Calculated properties

Q: What does HSE06 give for K2CaZn2O4 (C2/m)?
A: The calculated bandgap is 3.51 eV.

Q: What does r2SCAN give for Sc4Pd5In (P4/mmm)?
A: The B0 is 123 GPa.

Q: What does r2SCAN+rVV10 give for Ra4SiI4 (C2/m)?
A: The E_hull is 20 meV per atom, the energy of cohesion is 3.41 eV/atom, the ρ is 5.59 g/cc and the spin-orbit-corrected formation energy per atom is -1.472 eV/atom.

Q: What does r2SCAN shifted to the HSE06 gap give for NaBeBO3 (P-1)?
A: The direct absorption edge (α = 1 μm⁻¹) is 7.82 eV, the calculated offset of the absorption onset above the band gap is 1.17 eV, the direct absorption edge (α = 10 μm⁻¹) is 8.74 eV, the linear absorption coefficient (direct transitions, 589 nm) is 0.00 per μm and the theoretical maximum power conversion efficiency of a 0.5 μm thick solar cell from direct absorption is 0.0 %.

Task: estimate the r2SCAN result for Mg5In5Ga2 (C2/m).
Answer: shear modulus G 13.4 GPa, Young's modulus E 36.8 GPa, Poisson's ratio 0.37, ρ 5.24 g/cc, bulk modulus (K) 48.5 GPa and universal anisotropy index (5G_V/GR + KV/KR − 6) 0.25

Q: What does r2SCAN give for Y4Ga2O9 (P2_1/c)?
A: The electron effective mass is 0.50 m_e.

Q: What does r2SCAN+rVV10 give for Cs2BeSiS4 (Fddd)?
A: The effective mass of holes in the a direction is 1.0 m_e and the b-axis hole effective mass is 1.8 m_e.

Q: What does r2SCAN+rVV10 give for C6H4N4S (Pbcn)?
A: The electron m* (∥ a) is 2.1 m_e, the effective electron mass in the c direction is 3.2 m_e and the conduction-band effective mass along b is 3.9 m_e.

Task: estimate the r2SCAN+U result for perovskite calcium manganese oxide (Pnma).
Answer: maximum local spin magnetic moment μ_spin within a sphere 2.53 μB, average spin splitting within 1 eV below the valence band maximum 0.021 eV, mean spin-splitting energy over the first 1 eV of the unoccupied bands 0.011 eV and stabilization energy of the best altermagnetic state over the best competing magnetic state 0.4 meV per magnetic atom
Experiment gives CaMnO3 (Pnma) an ordered moment of 2.75 μB (orthorhombic perovskite, for Mn).

Q: What does r2SCAN give for SrBe13 (Fm-3c)?
A: The C11 is 264 GPa, the C12 is 11.6 GPa and the C44 is 116 GPa.

Task: estimate the r2SCAN+rVV10 result for AgBiSnSe4 (Imma).
Answer: silver 4d occupation number per atom 9.8, barycentre of the filled part of the Ag 4d band referenced to the Fermi energy -3.49 eV, bismuth 6s occupation number per atom 2.0, barycentre of the filled part of the Bi 6s band referenced to the Fermi energy -9.98 eV, bismuth 6p occupation number per atom 2.3 and tin 5s occupation number per atom 1.3

Q: What does r2SCAN give for KC3O4N5 (P21/c)?
A: The mean atoms-in-molecules (AIM) basin volume for K is 20.4 Å^3, the mean atoms-in-molecules (AIM) basin volume for C is 8.2 Å^3, the mean atoms-in-molecules (AIM) basin volume for O is 16.2 Å^3 and the mean atoms-in-molecules (AIM) basin volume for N is 11.4 Å^3.